Relaxed structures from a DFT study of an As vacancy near the interface of Al2O3 on As-terminated In0.5Ga0.5As(001)

They can include metastable forms and reference structures, such as a clean host or a free molecule. Learned potentials proposed many of the starting structures, and made any amorphous part.

A periodic cell (Al58As55Ga24H4In24O81, charge +3), relaxed in r2SCAN:
246
Lattice="11.849 0 0 0 11.7451 0 -0.5169 -0.4714 31.2563" pbc="T T T"
As 7.976 2.155 0.143
As 4.139 4.762 0.193
As 8.275 7.859 0.223
As 0.871 0.706 0.3
As 0.577 6.588 0.28
As 10.596 4.885 0.356
H 5.219 5.816 0.38
As 9.715 9.861 0.583
As 3.722 9.566 0.933
In 6.183 8.93 1.446
In 11.816 2.863 1.545
In 5.718 3 1.584
Ga 8.593 0.147 1.709
Ga 2.467 5.817 1.678
In 11.736 8.649 1.814
Ga 9.078 6.004 1.884
Ga 2.543 11.658 1.858
As 3.872 7.671 2.639
As 4.147 1.433 3.04
As 7.382 4.505 3.006
As 10.077 1.562 3.089
As 1.434 4.265 3.238
As 7.377 10.351 3.246
As 1.264 10.238 3.362
As 10.176 7.404 3.496
Ga 2.863 2.884 4.631
Ga 8.681 2.962 4.59
In 5.68 0.021 4.659
In 11.536 0.091 4.703
In 5.925 5.806 4.717
Ga 2.745 8.801 4.652
In 11.737 5.746 4.766
Ga 8.755 8.9 4.774
As 1.46 1.448 6.099
As 7.341 1.476 6.069
As 10.041 4.338 6.143
As 4.181 4.411 6.064
As 1.489 7.282 6.135
As 4.144 10.233 6.106
As 7.347 7.413 6.157
As 10.09 10.321 6.231
Ga 2.789 -0.049 7.587
Ga 8.692 0.031 7.621
In 5.781 2.928 7.596
In 11.692 2.891 7.613
Ga 2.822 5.833 7.606
Ga 8.713 5.852 7.606
In -0.12 8.776 7.61
In 5.722 8.818 7.668
As 4.18 1.416 9.032
As 10.094 7.314 9.048
As 10.09 1.432 9.078
As 1.45 4.376 9.054
As 7.353 4.394 9.07
As 4.176 7.253 9.073
As 1.467 10.237 9.081
As 7.378 10.275 9.073
In -0.147 -0.042 10.546
Ga 2.805 2.867 10.504
Ga 8.729 2.913 10.519
In 11.673 5.827 10.537
Ga 2.814 8.709 10.526
Ga 8.747 8.791 10.546
In 5.798 -0.022 10.562
In 5.733 5.794 10.596
As 4.271 10.106 11.934
As 1.443 1.448 11.987
As 7.383 1.484 12.021
As 4.161 4.262 12.038
As 10.105 4.316 11.994
As 1.414 7.283 12.007
As 7.369 7.284 11.977
As 10.139 10.234 12.026
Ga 2.895 -0.123 13.242
Ga 8.809 0.042 13.447
Ga 2.699 5.699 13.427
Ga 8.711 5.788 13.402
In -0.161 2.894 13.54
In -0.13 8.764 13.549
In 5.766 2.84 13.605
In 5.824 8.681 13.567
As 1.621 10.283 14.81
As 4.126 1.209 14.858
As 4.108 7.076 14.863
As 10.039 7.21 14.874
As 7.493 10.299 14.855
As 7.424 4.365 15.015
As 10.203 1.372 15.072
As 1.418 4.309 15.079
Ga 2.99 8.784 16.231
Ga 2.388 2.266 16.328
Ga 8.979 8.932 16.296
In 5.702 11.484 16.366
In 0.329 0.138 16.485
Ga 8.795 2.885 16.462
In 5.664 5.678 16.469
In -0.251 5.845 16.46
As 0.881 8.041 17.44
As 6.729 7.918 17.477
As 4.35 3.4 17.615
H 8.438 0.29 17.809
As 7.35 1.349 17.763
As 4.797 9.466 17.83
As 10.926 9.709 17.852
As 10.084 4.48 18.185
H 1.231 7.777 18.893
Al 3.024 3.958 19.444
Al 4.654 1.877 19.662
O 4.686 0.197 19.838
O 0.122 1.945 19.831
O 1.438 4.636 19.844
O 6.884 5.792 19.849
O 9.668 11.352 19.805
Al -0.13 3.736 19.877
Al 8.655 5.543 19.896
Al 6.946 7.741 19.894
O 2.96 2.304 20.233
O 6.974 9.511 20.204
Al 10.462 1.023 20.307
Al 7.477 1.673 20.254
O 9.148 2.286 20.305
O 8.809 7.325 20.346
O 3.83 5.113 20.619
Al 8.354 10.582 20.567
Al 5.661 10.743 20.56
O 6.002 2.648 20.654
Al 1.541 1.338 20.79
Al 5.494 5.666 20.922
O 7.147 0.073 20.972
Al 2.146 5.788 21.128
O 5.473 7.433 21.145
O 1.01 -0.254 21.167
O 8.871 4.695 21.478
O 2.61 7.482 21.47
Al 9.784 8.074 21.636
O 11.262 3.765 21.67
O 0.364 6.351 21.651
O 11.446 8.784 21.877
O 9.06 9.686 21.929
Al 9.464 2.972 21.98
Al 4.147 8.273 22.024
O 4.684 10.037 21.976
O 10.5 1.178 22.071
Al 0.511 10.327 22.299
O 1.429 2.154 22.406
Al 6.109 3.141 22.419
O 6.323 4.974 22.404
Al 1.04 7.823 22.422
O 7.804 2.365 22.527
O 1.975 4.757 22.635
Al 0.173 4.997 22.711
Al 8.052 5.557 22.747
O 4.388 2.76 22.802
Al 2.73 3.216 22.939
O 9.073 7.034 22.97
O 1.818 9.407 23.042
Al -0.234 2.004 23.095
Al 9.57 10.376 23.436
Al 4.743 10.93 23.577
O 11.253 10.758 23.719
O 5.921 0.65 23.754
O 10.211 2.941 23.773
O 4.007 7.709 23.75
O 8.438 -0.182 24.034
Al 7.535 1.369 23.987
O 3.547 0.486 24.226
O 1.09 7.361 24.172
O 8.378 4.782 24.32
Al 4.71 1.862 24.419
O 6.271 3.066 24.374
O -0.384 5.146 24.42
O 6.011 9.868 24.368
O 0.442 1.368 24.621
O 6.921 6.732 24.612
Al 2.463 8.599 24.585
O 8.861 9.186 24.615
Al 8.638 7.419 24.685
O 2.808 3.228 24.765
Al 9.969 4.249 24.939
Al 5.184 7.068 24.884
O 3.685 9.929 24.883
Al 6.634 4.772 24.985
Al 7.561 10.318 24.971
Al -0.046 -0.205 25.206
O 4.868 5.333 25.189
Al 0.619 6.245 25.467
Al 1.537 2.284 25.638
Al 3.006 -0.355 25.746
O 7.96 1.609 25.768
Al 3.409 4.561 25.852
O 9.687 6.88 25.933
O 1.308 10.681 25.881
O 2.245 5.811 26.044
Al 5.205 9.753 26.011
O 4.913 1.967 26.242
O 10.556 0.269 26.399
O 5.15 8.018 26.391
O 2.141 8.367 26.365
O 9.784 3.512 26.522
O 2.467 1.138 26.558
Al 9.524 1.737 26.625
Al 6.574 2.429 26.566
O 0.722 3.389 26.6
O 6.985 10.156 26.599
O 6.786 4.205 26.66
O 4.34 10.967 26.992
O 0.195 6.704 27.212
O 11.109 9.314 27.256
Al 10.282 7.721 27.362
Al 1.103 9.524 27.369
O 3.469 3.781 27.471
Al 3.579 1.984 27.637
Al 2.128 6.936 27.558
Al 10.725 10.957 27.891
Al 5.146 7.582 28.126
O 8.532 8.397 28.137
O 6.912 1.993 28.246
Al 7.744 9.97 28.182
Al 1.031 3.535 28.281
Al 6.714 4.859 28.285
O 3.803 6.466 28.28
O 9.408 1.927 28.411
Al 9.653 3.725 28.375
O 0.561 11.106 28.407
O 6.57 6.608 28.471
O 9.075 11.132 28.503
O 1.785 8.431 28.742
Al 4.779 11.121 28.743
O 11.284 4.15 28.82
O 8.389 4.904 28.783
O 1.699 5.21 28.762
O 4.529 1.245 28.947
O 1.926 2.087 28.867
O 10.202 6.778 28.886
Al 3.586 4.819 28.986
Al -0.096 5.879 29.031
O 4.687 9.07 28.962
O 6.606 11.076 29.026
Al 8.005 0.798 29.094
Al 8.383 6.83 29.093
O 5.42 4.051 29.161
Al 1.613 0.395 29.488
O 3.048 10.964 29.474
Al 5.772 2.326 29.597
Al 3.044 9.184 29.729
H 9.604 9.585 30.4

A periodic cell (Al58As55Ga24H4In24O81, charge +2, net moment 1 μB), relaxed in r2SCAN:
246
Lattice="11.849 0 0 0 11.7451 0 -0.5169 -0.4714 31.2563" pbc="T T T"
As 0.859 0.724 0.242
As 8 2.13 0.178
As 4.176 4.772 0.243
As 8.113 7.835 0.264
H 5.284 5.804 0.389
As 10.677 4.957 0.476
As 0.72 6.609 0.592
As 9.618 9.785 0.625
As 3.418 9.374 0.671
In 11.814 2.815 1.55
In 5.771 8.808 1.567
Ga 2.628 11.517 1.618
Ga 8.547 0.084 1.744
In 5.76 2.981 1.675
Ga 2.666 5.789 1.948
Ga 9.005 6.037 1.897
In 11.696 8.719 1.924
As 4.108 1.369 2.996
As 10.095 1.47 3.111
As 7.402 4.481 3.109
As 4.211 7.27 3.214
As 7.262 10.255 3.195
As 1.434 4.17 3.292
As 1.405 10.217 3.351
As 10.136 7.386 3.538
In 5.661 -0.004 4.626
Ga 8.705 2.91 4.579
In 11.59 -0.028 4.682
Ga 2.864 2.796 4.669
In 5.739 5.783 4.697
Ga 2.825 8.715 4.697
In 11.734 5.715 4.754
Ga 8.649 8.847 4.775
As 1.43 1.392 6.13
As 7.329 1.439 6.067
As 4.146 10.237 6.149
As 4.176 4.282 6.16
As 10.037 4.315 6.153
As 1.46 7.255 6.161
As 7.294 7.31 6.162
As 10.039 10.275 6.205
Ga 2.77 -0.062 7.6
Ga 8.672 0.004 7.594
In 5.779 2.854 7.625
In 11.687 2.875 7.598
Ga 2.807 5.785 7.591
Ga 8.688 5.839 7.582
In 11.675 8.742 7.586
In 5.732 8.782 7.646
As 4.149 1.399 9.078
As 10.059 1.426 9.062
As 1.423 4.366 9.073
As 7.338 4.378 9.073
As 4.136 7.262 9.067
As 10.052 7.296 9.062
As 1.411 10.227 9.062
As 7.347 10.268 9.087
In 11.657 -0.048 10.51
Ga 2.799 2.899 10.508
Ga 8.717 2.914 10.496
In 5.71 5.805 10.549
In 11.635 5.817 10.518
Ga 2.773 8.743 10.489
Ga 8.71 8.787 10.532
In 5.75 -0.04 10.565
As 1.398 1.461 11.953
As 7.333 1.51 11.996
As 10.084 4.307 12.006
As 1.363 7.329 11.963
As 7.317 7.3 11.973
As 4.178 10.153 11.968
As 10.097 10.251 12.03
As 4.135 4.327 12.057
Ga 2.825 -0.028 13.265
Ga 8.722 0.054 13.389
Ga 2.682 5.83 13.384
Ga 8.673 5.794 13.358
In -0.124 2.913 13.517
In 5.766 8.731 13.524
In -0.163 8.772 13.521
In 5.767 2.908 13.587
As 9.973 7.232 14.846
As 7.422 10.335 14.844
As 4.088 1.312 14.857
As 4.029 7.234 14.878
As 1.555 10.352 14.873
As 10.083 1.482 15.013
As 1.393 4.439 15.01
As 7.358 4.492 15.015
In 11.433 11.358 16.231
In 5.642 -0.182 16.332
Ga 2.743 2.799 16.314
Ga 8.758 8.829 16.283
Ga 2.913 8.874 16.339
In 11.524 5.859 16.423
Ga 8.694 2.997 16.459
In 5.547 5.817 16.462
As 0.788 8.011 17.493
As 6.633 7.999 17.529
As 4.646 3.639 17.628
H 8.438 0.344 17.695
As 7.318 1.377 17.698
As 10.686 9.511 17.917
As 4.771 9.621 17.92
As 10.06 4.496 18.171
H 1.073 7.729 18.954
Al 3.085 3.94 19.328
O 1.482 4.633 19.747
O 0.079 1.953 19.773
Al -0.105 3.761 19.807
O 6.915 5.791 19.799
O 9.659 11.373 19.795
Al 8.671 5.54 19.92
Al 6.967 7.736 19.92
Al 7.441 1.668 20.112
O 2.881 2.351 20.221
Al 10.42 1.058 20.304
O 9.087 2.299 20.322
O 6.997 9.498 20.258
O 4.525 0.234 20.395
O 8.821 7.325 20.366
O 3.855 5.054 20.603
Al 8.363 10.593 20.581
Al 5.649 10.703 20.616
O 6.089 2.68 20.744
Al 1.462 1.347 20.753
Al 4.497 1.858 20.781
O 7.144 0.093 20.907
Al 5.517 5.632 20.859
O 0.951 -0.246 21.133
Al 2.175 5.753 21.07
O 5.495 7.397 21.103
O 2.663 7.45 21.414
O 8.856 4.716 21.511
O 11.25 3.813 21.564
O 0.407 6.354 21.568
Al 9.797 8.073 21.658
O 11.465 8.778 21.865
O 9.086 9.698 21.942
Al 9.476 2.999 21.99
Al 4.19 8.221 22.017
O 4.764 9.938 22.042
O 10.491 1.224 22.065
Al 1.098 7.824 22.343
Al 0.527 10.326 22.289
O 1.401 2.14 22.393
O 6.328 5.006 22.365
O 4.339 2.611 22.507
Al 6.226 3.197 22.491
O 1.964 4.735 22.592
Al 0.152 5.011 22.64
O 7.873 2.412 22.687
Al 8.035 5.588 22.788
Al 2.712 3.204 22.897
O 9.104 7.034 22.997
O 1.865 9.418 22.975
Al -0.235 1.982 23.129
Al 9.607 10.338 23.466
Al 4.781 10.913 23.594
O 5.93 0.695 23.738
O 4.04 7.682 23.731
O 11.281 10.773 23.709
O 10.295 3.018 23.754
Al 7.573 1.287 24.004
O 8.479 -0.228 24.087
O 1.185 7.35 24.063
O 3.572 0.491 24.208
O 6.057 3.185 24.305
O 8.356 4.749 24.332
O -0.392 5.219 24.342
O 6.079 9.916 24.409
Al 4.701 1.876 24.471
Al 2.512 8.6 24.54
O 0.469 1.366 24.634
O 6.932 6.724 24.554
O 8.924 9.145 24.642
O 2.961 3.185 24.705
Al 8.65 7.388 24.725
Al 5.201 7.072 24.888
O 3.732 9.93 24.857
Al 9.991 4.308 24.952
Al 6.628 4.773 25.035
Al 7.633 10.263 25.054
Al -0.033 -0.204 25.222
O 4.897 5.366 25.26
Al 0.699 6.258 25.349
Al 1.6 2.285 25.608
Al 3.047 -0.358 25.74
O 7.919 1.644 25.759
O 1.343 10.692 25.843
Al 3.452 4.563 25.886
O 2.279 5.798 25.998
O 9.581 6.767 26.011
Al 5.253 9.747 26.035
O 4.928 1.995 26.277
O 2.19 8.38 26.297
O 10.514 0.249 26.359
O 5.182 8.013 26.375
O 2.509 1.149 26.537
O 0.8 3.455 26.507
O 9.825 3.496 26.506
Al 9.508 1.729 26.62
Al 6.571 2.408 26.677
O 6.813 4.176 26.688
O 7.044 10.066 26.658
O 4.435 11.039 26.921
O 0.207 6.804 26.953
O 11.09 9.29 27.188
Al 10.432 7.59 27.348
Al 1.092 9.512 27.296
O 3.439 3.803 27.51
Al 2.046 6.941 27.532
Al 3.548 1.997 27.704
Al 10.69 10.909 27.864
Al 5.133 7.583 28.121
Al 1.05 3.591 28.21
O 6.923 1.989 28.324
Al 6.733 4.879 28.313
O 3.768 6.481 28.266
O 8.591 8.365 28.256
Al 7.765 9.913 28.269
O 0.515 11.121 28.328
O 9.394 1.914 28.389
Al 9.668 3.705 28.364
O 6.567 6.615 28.467
O 9.076 11.114 28.524
O 1.745 8.456 28.651
Al 4.794 11.145 28.702
O 1.91 2.113 28.802
O 8.423 4.901 28.799
O 1.618 5.274 28.784
O 4.677 9.13 28.845
O 11.302 4.052 28.863
O 10.337 6.713 28.93
O 4.546 1.273 28.974
Al 3.586 4.865 29.032
O 6.617 11.079 29.032
Al 8.004 0.766 29.146
O 5.427 4.065 29.17
Al 8.46 6.817 29.174
O 3 11.033 29.233
Al 1.56 0.409 29.41
Al -0.141 5.697 29.504
Al 3.009 9.274 29.617
Al 5.773 2.347 29.676
H 9.55 9.516 30.455

A periodic cell (Al58As55Ga24H4In24O81, charge +2, net moment 1 μB), relaxed in r2SCAN:
246
Lattice="11.849 0 0 0 11.7451 0 -0.5169 -0.4714 31.2563" pbc="T T T"
As 0.865 0.71 0.248
As 7.981 2.131 0.167
As 4.165 4.763 0.239
As 8.11 7.817 0.271
H 5.274 5.79 0.405
As 10.643 4.923 0.494
As 0.683 6.575 0.605
As 9.611 9.77 0.629
As 3.429 9.358 0.651
In 11.804 2.792 1.561
In 5.773 8.786 1.566
Ga 2.629 11.489 1.618
Ga 8.537 0.065 1.739
In 5.749 2.96 1.667
Ga 2.651 5.763 1.947
Ga 8.991 6.01 1.917
In 11.682 8.693 1.933
As 4.108 1.34 3.001
As 10.085 1.441 3.117
As 7.386 4.45 3.122
As 4.204 7.243 3.212
As 7.262 10.229 3.203
As 1.43 4.142 3.302
As 1.406 10.184 3.351
As 10.128 7.361 3.553
In 5.661 -0.035 4.633
Ga 8.695 2.877 4.586
In 11.59 -0.062 4.681
Ga 2.859 2.757 4.675
In 5.725 5.753 4.703
Ga 2.822 8.679 4.701
In 11.729 5.686 4.762
Ga 8.643 8.818 4.789
As 1.433 1.344 6.145
As 7.331 1.4 6.084
As 4.174 4.237 6.168
As 10.037 4.276 6.16
As 1.464 7.215 6.175
As 7.294 7.268 6.174
As 4.149 10.194 6.154
As 10.046 10.241 6.214
Ga 8.684 -0.034 7.606
In 5.773 2.809 7.637
In 11.686 2.833 7.604
Ga 2.807 5.731 7.598
Ga 8.691 5.796 7.594
In 11.678 8.705 7.596
Ga 2.779 11.625 7.616
In 5.731 8.738 7.654
As 4.161 1.334 9.1
As 10.072 1.383 9.082
As 1.429 4.309 9.087
As 7.339 4.328 9.084
As 4.146 7.199 9.072
As 10.065 7.249 9.073
As 1.424 10.166 9.089
As 7.365 10.213 9.088
In -0.159 -0.078 10.53
Ga 2.791 2.821 10.52
Ga 8.718 2.869 10.508
In 11.658 5.779 10.53
Ga 2.782 8.654 10.505
Ga 8.725 8.739 10.543
In 5.79 -0.095 10.579
In 5.719 5.753 10.568
As 4.217 10.063 11.947
As 1.411 1.416 12.013
As 7.381 1.439 12.027
As 4.144 4.244 12.05
As 10.08 4.283 12.004
As 1.386 7.248 12.016
As 7.334 7.247 11.995
As 10.119 10.207 12.026
Ga 2.862 -0.145 13.249
Ga 8.815 0.015 13.44
Ga 2.691 5.695 13.416
Ga 8.682 5.749 13.392
In -0.194 2.875 13.544
In -0.151 8.753 13.526
In 5.771 2.825 13.569
In 5.77 8.652 13.551
As 4.14 1.194 14.841
As 7.42 10.318 14.824
As 4.06 7.075 14.894
As 10.019 7.195 14.861
As 1.575 10.272 14.853
As 7.41 4.34 15.022
As 10.176 1.359 15.114
As 1.379 4.343 15.073
Ga 8.762 8.822 16.207
Ga 2.516 2.418 16.251
Ga 2.989 8.81 16.267
In 5.717 -0.219 16.411
In 0.516 0.425 16.415
In 5.649 5.667 16.436
Ga 8.765 2.874 16.492
In 11.557 5.862 16.491
As 10.941 9.856 17.392
As 6.685 7.905 17.481
As 0.833 8.084 17.487
As 4.396 3.415 17.62
As 4.791 9.485 17.847
H 8.432 0.307 17.899
As 7.347 1.371 17.854
As 10.071 4.487 18.194
H 0.994 7.965 18.991
Al 3.05 3.96 19.438
Al 4.685 1.874 19.663
O 4.737 0.196 19.831
O 0.15 1.971 19.809
Al -0.11 3.759 19.847
O 1.465 4.651 19.798
O 6.916 5.828 19.82
O 9.782 11.31 19.801
Al 8.68 5.578 19.916
Al 6.982 7.773 19.891
O 2.985 2.305 20.213
O 7.027 9.546 20.161
Al 10.506 1.029 20.305
O 9.195 2.299 20.294
O 8.843 7.368 20.344
Al 7.508 1.736 20.423
Al 8.416 10.604 20.548
O 3.857 5.144 20.573
Al 5.723 10.768 20.579
O 5.982 2.678 20.668
Al 1.553 1.376 20.798
Al 5.518 5.702 20.887
O 7.209 0.08 20.991
Al 2.175 5.821 21.081
O 5.51 7.474 21.103
O 1.012 -0.215 21.15
O 2.655 7.52 21.395
O 8.864 4.745 21.499
O 11.262 3.828 21.612
O 0.398 6.397 21.567
Al 9.803 8.104 21.664
O 11.47 8.822 21.836
O 9.078 9.716 21.934
Al 9.503 3.033 21.965
Al 4.183 8.31 21.989
O 4.736 10.064 21.967
O 10.529 1.205 22.066
Al 1.089 7.871 22.342
Al 0.522 10.367 22.294
O 1.422 2.202 22.405
O 7.807 2.366 22.435
Al 6.087 3.201 22.423
O 6.322 5.015 22.361
O 1.982 4.799 22.584
Al 0.18 5.056 22.649
O 4.37 2.828 22.811
Al 8.035 5.613 22.784
Al 2.714 3.269 22.969
O 9.103 7.069 22.985
O 1.854 9.449 22.983
Al -0.228 2.019 23.119
Al 9.573 10.43 23.439
Al 4.77 10.971 23.576
O 5.921 0.711 23.701
O 10.224 2.993 23.744
O 4.048 7.727 23.695
O 11.265 10.794 23.705
O 8.446 -0.125 24.038
Al 7.524 1.431 23.977
O 1.178 7.365 24.055
O 3.559 0.533 24.199
O 6.319 3.098 24.306
O 8.389 4.779 24.313
Al 4.717 1.904 24.411
O -0.375 5.2 24.351
O 6.058 9.946 24.368
O 6.935 6.735 24.515
Al 2.506 8.63 24.535
O 0.438 1.403 24.636
O 8.886 9.229 24.608
Al 8.636 7.466 24.704
O 2.779 3.283 24.773
Al 5.196 7.06 24.844
O 3.716 9.965 24.833
Al 9.995 4.3 24.943
Al 6.668 4.769 25.006
Al 7.599 10.366 25.01
Al -0.051 -0.176 25.213
O 4.901 5.327 25.18
Al 0.698 6.277 25.353
Al 3.034 -0.312 25.722
Al 1.526 2.328 25.657
O 7.923 1.637 25.775
O 1.331 10.728 25.834
Al 3.437 4.582 25.881
O 2.283 5.839 26.011
O 9.571 6.853 25.989
Al 5.236 9.76 25.996
O 4.902 2.089 26.218
O 5.168 8.014 26.331
O 2.181 8.415 26.289
O 10.51 0.273 26.363
O 2.484 1.182 26.541
O 9.796 3.522 26.507
Al 9.5 1.747 26.626
Al 6.564 2.445 26.638
O 0.693 3.448 26.587
O 7.024 10.098 26.618
O 6.811 4.218 26.676
O 4.431 11.071 26.886
O 0.199 6.83 26.952
O 11.088 9.323 27.191
Al 10.426 7.631 27.339
Al 1.088 9.552 27.291
O 3.416 3.842 27.516
Al 2.04 6.978 27.529
Al 3.524 2.041 27.688
Al 10.684 10.94 27.865
Al 5.127 7.606 28.088
Al 7.748 9.949 28.23
O 6.909 2.028 28.295
Al 1.017 3.61 28.264
Al 6.726 4.907 28.302
O 3.759 6.512 28.263
O 8.568 8.402 28.256
O 0.512 11.152 28.33
O 9.386 1.942 28.398
Al 9.655 3.733 28.367
O 6.559 6.644 28.45
O 9.063 11.143 28.51
O 1.742 8.49 28.644
Al 4.787 11.178 28.665
O 1.904 2.14 28.828
O 8.414 4.934 28.795
O 1.602 5.304 28.799
O 4.676 9.157 28.805
O 4.539 1.305 28.935
O 11.273 4.092 28.91
O 10.325 6.755 28.924
Al 3.573 4.896 29.031
O 6.604 11.115 28.998
Al 7.986 0.795 29.121
O 5.418 4.1 29.163
Al 8.443 6.85 29.162
O 3.006 11.057 29.227
Al 1.562 0.428 29.414
Al -0.15 5.745 29.5
Al 5.762 2.376 29.649
Al 3.021 9.296 29.601
H 9.545 9.5 30.459

A periodic cell (Al58As55Ga24H4In24O81, charge -1), relaxed in r2SCAN:
246
Lattice="11.849 0 0 0 11.7451 0 -0.5169 -0.4714 31.2563" pbc="T T T"
As 0.859 0.709 0.228
As 7.961 2.118 0.157
As 4.151 4.757 0.225
As 8.103 7.815 0.251
H 5.255 5.784 0.412
As 10.617 4.893 0.462
As 0.654 6.55 0.569
As 3.408 9.35 0.638
As 9.598 9.767 0.614
In 11.782 2.778 1.554
In 5.753 8.77 1.552
Ga 2.611 11.481 1.609
Ga 8.515 0.056 1.725
In 5.732 2.951 1.652
Ga 2.624 5.75 1.924
Ga 8.975 5.996 1.891
In 11.668 8.672 1.907
As 4.09 1.33 2.984
As 10.062 1.426 3.104
As 7.366 4.444 3.103
As 4.179 7.228 3.193
As 7.238 10.222 3.185
As 1.407 4.134 3.287
As 1.381 10.169 3.331
As 10.109 7.347 3.53
In 5.638 -0.045 4.63
Ga 8.673 2.869 4.577
Ga 2.835 2.745 4.664
In 5.701 5.742 4.695
Ga 2.799 8.667 4.69
In 11.566 11.667 4.673
In 11.704 5.676 4.761
Ga 8.622 8.804 4.776
As 1.402 1.336 6.123
As 7.307 1.397 6.066
As 4.153 4.22 6.146
As 10.011 4.263 6.149
As 4.122 10.182 6.138
As 1.442 7.206 6.159
As 7.266 7.264 6.154
As 10.023 10.223 6.198
Ga 8.66 -0.045 7.597
In 5.75 2.801 7.642
In 11.655 2.816 7.612
Ga 2.78 5.711 7.591
Ga 8.659 5.788 7.593
In 11.657 8.692 7.604
Ga 2.746 11.619 7.607
In 5.704 8.728 7.657
As 4.121 7.175 9.049
As 4.125 1.327 9.074
As 10.033 1.369 9.075
As 1.401 4.295 9.07
As 7.307 4.33 9.077
As 10.037 7.234 9.057
As 1.398 10.165 9.076
As 7.336 10.217 9.068
In 11.654 -0.09 10.545
Ga 2.765 2.808 10.529
Ga 8.679 2.862 10.525
In 11.618 5.75 10.539
Ga 2.756 8.632 10.497
Ga 8.699 8.741 10.536
In 5.752 -0.094 10.575
In 5.681 5.744 10.594
As 4.216 10.026 11.909
As 1.377 1.407 11.999
As 7.292 1.467 12.025
As 10.064 4.246 12.01
As 1.348 7.237 11.977
As 7.317 7.25 11.971
As 10.071 10.202 12.021
As 4.081 4.257 12.054
Ga 2.82 11.537 13.201
Ga 8.746 0.043 13.427
Ga 8.665 5.747 13.387
Ga 2.584 5.686 13.467
In -0.204 8.699 13.522
In -0.149 2.913 13.612
In 5.698 2.869 13.629
In 5.782 8.656 13.574
As 4.092 1.118 14.783
As 4.071 7.066 14.844
As 1.519 10.238 14.777
As 9.974 7.17 14.878
As 7.483 10.271 14.851
As 7.327 4.448 15.028
As 10.121 1.374 15.061
As 1.475 4.244 15.147
Ga 2.945 8.781 16.186
Ga 8.905 8.871 16.323
In 5.688 11.475 16.315
Ga 8.698 2.929 16.399
In -0.225 5.806 16.384
In 0.159 0.04 16.487
In 5.535 5.707 16.597
Ga 2.555 1.518 16.692
As 0.841 8.019 17.419
As 4.315 3.426 17.474
As 6.691 7.944 17.499
H 8.358 0.429 17.833
As 7.245 1.462 17.751
As 4.748 9.49 17.798
As 10.851 9.653 17.837
As 10.116 4.552 18.238
Al 3.915 1.279 18.818
H 1.177 7.721 18.868
Al 3.139 3.827 19.45
O 9.577 -0.268 19.683
O 1.523 4.539 19.849
O 7.038 5.845 19.804
O 4.577 0.156 19.883
O 0.013 1.932 19.88
Al -0.088 3.743 19.866
Al 6.933 7.762 19.933
O 2.815 2.139 20.026
Al 8.786 5.717 19.973
Al 7.274 1.945 20.202
O 6.941 9.575 20.228
Al 10.311 1.129 20.276
O 9.055 2.384 20.442
O 8.819 7.498 20.451
Al 8.273 10.715 20.471
O 3.901 5.012 20.605
Al 5.628 10.791 20.581
O 6.201 3.284 20.715
Al 1.467 1.274 20.755
Al 5.67 5.364 20.809
O 7.063 0.24 20.871
Al 2.247 5.724 21.081
O 5.528 7.312 21.085
O 1.042 11.415 21.128
O 2.685 7.433 21.415
O 8.909 4.917 21.6
O 0.437 6.312 21.552
O 11.262 3.702 21.705
Al 9.738 8.301 21.776
O 11.481 8.786 21.877
O 9.113 9.989 21.893
Al 9.305 3.22 22.041
Al 4.246 8.189 21.961
O 4.722 10 21.97
O 10.485 0.94 22.107
Al 1.097 7.793 22.326
Al 0.584 10.293 22.311
O 1.425 2.123 22.358
Al 6.126 3.28 22.497
O 6.337 5.103 22.542
O 7.771 2.447 22.628
O 2.003 4.716 22.608
Al 0.217 5.009 22.657
O 4.416 2.773 22.797
Al 2.743 3.173 22.924
Al 8.003 5.769 22.873
Al 9.774 11.232 22.947
Al -0.273 2.073 23.014
O 1.892 9.369 22.991
O 9.084 7.192 23.057
Al 4.791 10.929 23.559
O 10.151 2.94 23.73
O 4.087 7.697 23.708
O 11.329 10.821 23.673
O 5.918 0.677 23.803
O 8.496 -0.031 24.013
O 1.208 7.29 24.049
Al 7.486 1.459 24.067
O 3.539 0.514 24.18
O 8.396 4.782 24.324
O 6.128 9.91 24.305
Al 4.695 1.886 24.43
O 6.252 3.1 24.435
O -0.357 5.132 24.353
Al 2.562 8.577 24.504
O 0.395 1.457 24.585
O 6.986 6.744 24.592
O 2.83 3.239 24.754
Al 8.695 7.52 24.802
O 8.973 9.2 24.805
O 3.761 9.951 24.824
Al 9.983 4.285 24.936
Al 5.249 7.086 24.865
Al 7.729 10.331 24.89
Al 6.674 4.798 25.012
Al -0.036 -0.154 25.174
O 4.916 5.364 25.228
Al 0.712 6.223 25.35
Al 1.525 2.322 25.615
Al 3.042 -0.333 25.701
O 7.925 1.649 25.831
O 1.333 10.731 25.818
Al 3.46 4.566 25.861
O 2.303 5.818 26.012
O 9.626 6.735 26.018
Al 5.328 9.812 25.951
O 4.877 2.054 26.263
O 5.223 8.068 26.344
O 2.202 8.411 26.263
O 10.55 0.295 26.363
O 2.463 1.168 26.523
O 9.824 3.51 26.507
O 7.056 10.242 26.535
Al 9.512 1.743 26.637
Al 6.544 2.479 26.621
O 0.738 3.465 26.563
O 6.817 4.245 26.695
O 4.432 11.057 26.88
O 0.24 6.803 26.962
O 11.117 9.3 27.197
Al 10.469 7.609 27.305
Al 1.106 9.55 27.261
O 3.428 3.836 27.512
Al 2.08 6.988 27.495
Al 3.529 2.026 27.658
Al 10.698 10.928 27.829
Al 5.147 7.634 28.084
Al 7.758 9.997 28.133
Al 1.039 3.617 28.243
O 8.529 8.429 28.216
O 6.9 2.062 28.294
Al 6.735 4.918 28.313
O 3.783 6.526 28.251
O 0.521 11.141 28.32
O 9.386 1.962 28.41
Al 9.663 3.75 28.353
O 6.564 6.653 28.463
O 9.08 11.165 28.48
O 1.767 8.492 28.618
Al 4.793 11.179 28.648
O 1.898 2.136 28.814
O 8.429 4.958 28.79
O 1.633 5.3 28.799
O 4.69 9.168 28.834
O 4.529 1.307 28.938
O 11.288 4.122 28.874
O 10.332 6.793 28.915
Al 3.585 4.904 29.01
O 6.615 11.131 28.963
Al 7.981 0.812 29.093
Al 8.439 6.883 29.125
O 5.42 4.119 29.177
O 3.009 11.061 29.224
Al 1.562 0.427 29.392
Al -0.124 5.776 29.444
Al 5.75 2.384 29.637
Al 3.026 9.303 29.593
H 9.511 9.508 30.44
